First-principles data

EAM (force field) gives intermetallic Fe₇Ni (Im3̄m, #229) (+0.8% biaxial strain in the (111) plane) a total energy per atom referenced to zero strain of 1.933 meV per atom and a mean biaxial stress (tension positive) of 3.328 GPa.
SevenNet-0 (machine-learned potential) predicts that BYNO (Ba₂YNbO₆) (Fm3̄m, #225) (+1.5% biaxial strain in the (110) plane, other dimensions held) has a total energy per atom referenced to zero strain of 6.522 meV per atom and a mean biaxial stress (tension positive) of 4.271 GPa.
PET-MAD-S 1.6+D3(BJ) (machine-learned potential) predicts that LAO (LaAlO₃) (I4/mcm, #140) (+2% biaxial strain in the (001) plane) has a total energy per atom referenced to zero strain of 9.693 meV per atom and a mean biaxial stress (tension positive) of 6.969 GPa.
SevenNet-0 (machine-learned potential) predicts that PtNi₇Ge₇Si (Cm, #8) (+1.6% biaxial strain in the (001) plane, other dimensions held) has a total energy per atom referenced to zero strain of 5.723 meV per atom and a mean biaxial stress (tension positive) of 3.996 GPa.
r2SCAN+rVV10 predicts that Sn₂PtS₅Se (P3m1, #156) (+0.5% uniaxial strain along [0001]) (remark: doubtful: it includes the strain energy of another functional's geometry) has a total energy per atom referenced to zero strain of -0.961 meV per atom.
SevenNet-0 (machine-learned potential) predicts that ScB₂N₃ (Cm, #8) (+1.5% biaxial strain in the (001) plane, other dimensions held) has a total energy per atom referenced to zero strain of 4.633 meV per atom and a mean biaxial stress (tension positive) of 5.627 GPa.
PET-MAD-S 1.6 (machine-learned potential) gives a sheet of HfSTe (+1.2% biaxial strain in its plane) a total energy per atom referenced to zero strain of 2.996 meV per atom and a mean in-plane 2D stress (positive = tensile) of 0.919 N/m.
SevenNet-l3i5 (machine-learned potential) gives intermetallic W₂CuAl₅ (P4/mmm, #123) (+1.6% uniaxial strain along [100]) a total energy per atom referenced to zero strain of -0.313 meV per atom and a stress along the uniaxial loading direction (positive for tension) of -0.425 GPa.
DFT-PBE gives ordered Sc₀.₅In₀.₅N (P3̄m1, #164) (+2.4% uniaxial strain along [0001], other dimensions held) a total energy per atom referenced to zero strain of 7.451 meV per atom and a stress along the uniaxial loading direction (positive for tension) of 8.259 GPa.
Tersoff (force field) gives ordered Ge₀.₈₇₅Si₀.₁₂₅ (P3m1, #156) (+3% biaxial strain in the (0001) plane, other dimensions held) a total energy per atom referenced to zero strain of 23.48 meV per atom and a mean biaxial stress (tension positive) of 5.261 GPa.
GFN1-xTB (tight binding) predicts that CuPt-ordered GaP₀.₅As₀.₅ (R3m, #160) (+0.5% uniaxial strain along [11-20]) has a total energy per atom referenced to zero strain of 0.139 meV per atom and a stress along the uniaxial loading direction (positive for tension) of 0.409 GPa.
SevenNet-0 (machine-learned potential) predicts that BaMnSb2 (I4/mmm) (-0.75% uniaxial strain along [110]) has a total energy per atom referenced to zero strain of 0.261 meV per atom and a stress along the uniaxial loading direction (positive for tension) of -0.361 GPa.
PET-OMat-S (machine-learned potential) predicts that MgAl (R-3m) (+1.5% uniaxial strain along [1-100]) has a total energy per atom referenced to zero strain of 1.004 meV per atom and a stress along the uniaxial loading direction (positive for tension) of 1.131 GPa.
rev-vdW-DF2 gives Ge2SbAsTe5 (P3m1) (-0.8% biaxial strain in the (0001) plane) a total energy per atom referenced to zero strain of 0.961 meV per atom and a mean biaxial stress (tension positive) of -0.676 GPa.
PET-MAD-S 1.6+D3(BJ) (machine-learned potential) gives an ultrathin sheet of ZrSSe (-1.6% biaxial strain in its plane) a total energy per atom referenced to zero strain of 5.828 meV per atom and a mean in-plane 2D stress (positive = tensile) of -1.482 N/m.
PET-MAD-S 1.6 (machine-learned potential) predicts that Ta₂Nb₂CuAgAl₁₀ (I4/mmm, #139) (+1% biaxial strain in the (001) plane) has a total energy per atom referenced to zero strain of 2.916 meV per atom and a mean biaxial stress (tension positive) of 2.910 GPa.